Calculations on the Si₀.₈Mg₀.₂O₁.₈–SiGe interface with r²SCAN with hybrid band edges (remark: a learned potential made the glass; this method failed its lab check) yield a CBO (Si₀.₈Mg₀.₂O₁.₈ minus SiGe) of 2.839 eV and a VBO (barrier for holes from SiGe into Si₀.₈Mg₀.₂O₁.₈) of 4.987 eV.
Calculations on the V₃Rh–Ge (111) interface with r²SCAN with HSE06 band edges (remark: this method failed its lab check) yield an electron injection barrier of 0.59 eV and a hole injection barrier of 0.06 eV.
Calculations on P2₁/c Ba₂Bi₂O₅ (011) with a P6₃/mmc Er (101̄1) overlayer with r²SCAN+rVV10 with HSE06 band edges (remark: this method failed a lab check: a barrier's change between two metals on one substrate; 4f levels left out) yield an electron injection barrier of 0.43 eV and a hole injection barrier of 2.30 eV.
Calculations on Ta3Au on BP(110) with r²SCAN with HSE06 band edges (remark: this method failed its lab check) yield an electron injection barrier of 1.04 eV and a hole injection barrier of 0.90 eV.
With r²SCAN+rVV10 with HSE06 band edges, we obtain for V(110) on Sc2O3(110) (bixbyite structure) an electron injection barrier of 1.40 eV.
Calculations on Cmc2₁ Ca₃Ti₂O₇ (100) with an I4/mmm Mn₂Au (001) overlayer with r²SCAN+rVV10 with HSE06 band edges (remark: this method failed a lab check: a barrier's change between two metals on one substrate) yield an electron injection barrier of 0.27 eV and a hole injection barrier of 3.76 eV.
Calculations on Fm-3m TaN(100) on P-421m BaSe3(100) with r²SCAN+rVV10 with HSE06 band edges (remark: this method failed a lab check: a barrier's change between two metals on one substrate) yield an electron injection barrier of 0.79 eV and a hole injection barrier of 1.06 eV.
With r²SCAN with HSE06 band edges, we obtain for the ZrBi–6H-SiC (0001) interface (remark: this method failed its lab check) an electron injection barrier of 0.69 eV and a hole injection barrier of 2.22 eV.
With r²SCAN+rVV10 with HSE06 band edges, we obtain for P3̄m1 CaO₂H₂ (0001) with an I4/mmm Pt₂Si (101) overlayer (remark: this method failed a lab check: a barrier's change between two metals on one substrate) an electron injection barrier of 4.69 eV and a hole injection barrier of 1.45 eV.
Calculations on the ScSi–ZnTe (110) interface with r²SCAN with HSE06 band edges (remark: this method failed a lab check: a barrier's change between two contacts on one III–V crystal; this method failed a lab check: a barrier's change between two nitrides or other such compounds on Si or Ge) yield an electron injection barrier of 0.83 eV and a hole injection barrier of 1.13 eV.
Calculations on I4₁/amd BaCu₂O₂ (001) with a Pm3̄m TmAu (100) overlayer with r²SCAN+rVV10 with HSE06 band edges (remark: this method failed a lab check: a barrier's change between two metals on one substrate; 4f levels left out) yield an electron injection barrier of 0.30 eV and a hole injection barrier of 2.29 eV.
Calculations on the KBr (110) (rock salt type)/RuAl (110) interface with r²SCAN+rVV10 with HSE06 band edges yield an electron injection barrier of 2.01 eV.
Calculations on the OsB₂–4H-SiC (0001̄) interface with r²SCAN with HSE06 band edges (remark: this method failed its lab check) yield an electron injection barrier of 1.27 eV and a hole injection barrier of 1.87 eV.
With r²SCAN+rVV10 with HSE06 band edges, we obtain for R3̄m KPrS₂ (101̄4) with an Im3̄m Fe (110) overlayer (remark: this method failed a lab check: a barrier's change between two metals on one substrate; 4f levels left out) an electron injection barrier of 0.48 eV and a hole injection barrier of 2.60 eV.
Calculations on P21/c Pd7Se2(001) on F-43m GaAs(110) with r²SCAN+rVV10 with HSE06 band edges (remark: this method failed a lab check: a barrier's change between two metals on one substrate) yield an electron injection barrier of 0.83 eV and a hole injection barrier of 0.47 eV.
Calculations on the MoN–ZnO (101̄0) interface with r²SCAN with HSE06 band edges (remark: this method failed its lab check) yield an electron injection barrier of 0.30 eV and a hole injection barrier of 2.20 eV.